First-principles data

crystal  space group  experiment  method  remark  density [g/cm³]
titanium(IV) sulfide  No. 194  TiS2 (P-3m1): density 3.28 g/cm³  r²SCAN+rVV10  elastically unstable  2.93
In$_2$Ni$_2$Ca  No. 129  -  DFT-r2SCAN  -  6.44
Mg2RuZn6  C2/m  -  DFT-r2SCAN  elastically unstable  6.19
Bi$_2$Ti$_7$  No. 189  -  DFT-r2SCAN  -  7.18
Sc$_6$AsS$_4$  No. 63  -  DFT-r2SCAN  -  3.85
KMnF3  Pnma  KMnF3 (perovskite, Pm-3m): density 3.42 g/cm³  r²SCAN+U  -  3.42
rubidium tetrachlorogallate  No. 62  -  r²SCAN+rVV10  -  2.79
anglesite (PbSO4)  Pnma  density 6.38 g/cm³ (anglesite, specific gravity)  DFT-r2SCAN  -  6.30
ZnGaF5  Immm  -  DFT-r2SCAN  -  4.40
SnRh$_2$Sr$_2$  No. 43  -  DFT-r2SCAN  -  6.63
Mg4AgAl  I422  -  DFT-r2SCAN  elastically unstable  3.12
ferroelectric colemanite (CaB$_3$O$_4$(OH)$_3$·H$_2$O)  -  CaB3O4(OH)3(H2O) (colemanite, P21/c): density 2.419 g/cm³ (298 K)  DFT-r2SCAN  -  2.46
Ga$_2$SrBa$_2$  No. 71  -  DFT-r2SCAN  elastically unstable  4.61
ScAuLa$_2$Te$_5$  No. 36  -  r²SCAN+rVV10  -  7.18
Pd$_6$YP$_4$  No. 187  -  DFT-r2SCAN  elastically unstable  8.30
C$_{11}$H$_{14}$BrKN$_4$O$_2$Pt  No. 12  -  r²SCAN+rVV10  elastically unstable  2.53
Ni2Ir  Cmcm  -  DFT-r2SCAN  -  14.4
D03 SnCu$_3$  -  SnCu3 (phase not stated): density 8.9 g/cm³ (298 K)  DFT-r2SCAN  elastically unstable  9.13
Cu3B7O13I  F-43c  density 4.608 g/cm³ (cubic boracite, X-ray density, X-ray diffraction)  DFT-r2SCAN  -  4.61
MoBi$_{14}$O$_{24}$  No. 1  -  DFT-r2SCAN  -  8.50
AgInO(SeO4)  C2/c  -  DFT-r2SCAN  -  5.63
CoPtGe  P21/m  -  DFT-r2SCAN  -  13.1
AlLiSi$_2$O$_6$  No. 14  AlLiSi2O6 (spodumene, C2/c): density 3.18 g/cm³ (single crystal)  DFT-r2SCAN  -  3.20
Be$_2$NaAsH$_2$  No. 11  -  DFT-r2SCAN  -  2.38